First-principles data

gallium antimonate [P21/c] / an independent-particle absorption spectrum (r2SCAN+rVV10, shifted to HSE06's gap) / birefringence at 589 nm 0.088 / refractive index at 589 nm 1.97 / calculated height of the onset of absorption above the band gap 0.68 eV
clinopyroxene CaZnGe2O6 [C2/c] / an independent-particle absorption spectrum (r2SCAN, shifted to HSE06's gap) / birefringence at 589 nm 0.050 / refractive index at 589 nm 1.83 / calculated height of the onset of absorption above the band gap 0.51 eV
BaSi2Se5 [Fd-3m] / an independent-particle absorption spectrum (r2SCAN+rVV10, shifted to HSE06's gap) / birefringence at 589 nm 0.000
NaCuS [Cmcm] / an independent-particle absorption spectrum (r2SCAN+rVV10, shifted to HSE06's gap) / birefringence at 589 nm 0.352 / refractive index at 589 nm 2.38 / calculated height of the onset of absorption above the band gap 0.73 eV
Y4CdCl12 [C2/m] / an independent-particle absorption spectrum (r2SCAN+rVV10, shifted to HSE06's gap) / birefringence at 589 nm 1.004 / refractive index at 589 nm 2.65 / calculated height of the onset of absorption above the band gap 0.88 eV
Ti2SnO5 [P21/c] / an independent-particle absorption spectrum (r2SCAN, shifted to HSE06's gap) / birefringence at 589 nm 0.048 / refractive index at 589 nm 2.56 / calculated height of the onset of absorption above the band gap 0.30 eV
SbSI [C2/m], gap: own, wavelength: 589, thickness: 500 / r2SCAN+D4 / birefringence at 589 nm 1.773
BaSr2GeBr2 [P-3m1] / an independent-particle absorption spectrum (r2SCAN+rVV10, shifted to HSE06's gap) / birefringence at 589 nm 0.152 / refractive index at 589 nm 3.00 / calculated height of the onset of absorption above the band gap 0.16 eV
CaTiN2 [P4/nmm] / an independent-particle absorption spectrum (r2SCAN+rVV10, shifted to HSE06's gap) / birefringence at 589 nm 0.226 / refractive index at 589 nm 2.98 / calculated height of the onset of absorption above the band gap 0.00 eV
tin(II) chloride fluoride [Pnma] / an independent-particle absorption spectrum (r2SCAN, shifted to HSE06's gap) / birefringence at 589 nm 0.108 / refractive index at 589 nm 2.00 / calculated height of the onset of absorption above the band gap 0.38 eV
AgTiO(AsO4) [P21/c] / an independent-particle absorption spectrum (r2SCAN, shifted to HSE06's gap) / birefringence at 589 nm 0.192 / refractive index at 589 nm 2.10 / calculated height of the onset of absorption above the band gap 0.22 eV
K2Cd2Si2O7 [P-31m] / an independent-particle absorption spectrum (r2SCAN, shifted to HSE06's gap) / birefringence at 589 nm 0.005 / refractive index at 589 nm 1.75 / calculated height of the onset of absorption above the band gap 1.14 eV
Na4Sn3F10 [C2/c] / an independent-particle absorption spectrum (r2SCAN, shifted to HSE06's gap) / birefringence at 589 nm 0.065 / refractive index at 589 nm 1.63 / calculated height of the onset of absorption above the band gap 0.43 eV
ilmenite-type TiSnO3 / an independent-particle absorption spectrum (r2SCAN, shifted to HSE06's gap) / birefringence at 589 nm 0.132 / refractive index at 589 nm 2.38 / calculated height of the onset of absorption above the band gap 0.50 eV
CaInBrCl2 [Cmcm] / an independent-particle absorption spectrum (r2SCAN+rVV10, shifted to HSE06's gap) / birefringence at 589 nm 0.074 / refractive index at 589 nm 2.05 / calculated height of the onset of absorption above the band gap 0.09 eV
SnWO3F2 [P1] / an independent-particle absorption spectrum (r2SCAN, shifted to HSE06's gap) / birefringence at 589 nm 0.111 / refractive index at 589 nm 2.12 / calculated height of the onset of absorption above the band gap 1.54 eV
SbB3O6 [C2] / an independent-particle absorption spectrum (r2SCAN, shifted to HSE06's gap) / birefringence at 589 nm 0.166 / refractive index at 589 nm 1.81 / calculated height of the onset of absorption above the band gap 0.53 eV
Mg2WTe2Cl4 [P3m1] / an independent-particle absorption spectrum (r2SCAN+rVV10, shifted to HSE06's gap) / birefringence at 589 nm 0.708 / refractive index at 589 nm 2.86 / calculated height of the onset of absorption above the band gap 0.00 eV
CdSiSe2S [C2/m] / an independent-particle absorption spectrum (r2SCAN, shifted to HSE06's gap) / birefringence at 589 nm 0.108 / refractive index at 589 nm 2.46 / calculated height of the onset of absorption above the band gap 0.39 eV
Sr7Ag2Al12O24 [R3m] / an independent-particle absorption spectrum (r2SCAN, shifted to HSE06's gap) / birefringence at 589 nm 0.080 / refractive index at 589 nm 1.91 / calculated height of the onset of absorption above the band gap 0.16 eV
germanium monosulfide [Cmc21] / an independent-particle absorption spectrum (r2SCAN+rVV10, shifted to HSE06's gap) / birefringence at 589 nm 1.577 / refractive index at 589 nm 5.36 / calculated height of the onset of absorption above the band gap 0.01 eV; vs experimental value: GeS (Pnma): refractive index = 3.48 (at 589 nm)
Ti2O3(TeO3) [P31m] / an independent-particle absorption spectrum (r2SCAN, shifted to HSE06's gap) / birefringence at 589 nm 0.274 / refractive index at 589 nm 2.33 / calculated height of the onset of absorption above the band gap 0.34 eV
TeBr2Cl2 [P2/c] / an independent-particle absorption spectrum (r2SCAN+rVV10, shifted to HSE06's gap) / birefringence at 589 nm 0.406 / refractive index at 589 nm 2.49 / calculated height of the onset of absorption above the band gap 0.03 eV
alpha-thorium tetrachloride / an independent-particle absorption spectrum (r2SCAN+rVV10, shifted to HSE06's gap) / birefringence at 589 nm 0.058 / refractive index at 589 nm 1.96 / calculated height of the onset of absorption above the band gap 0.12 eV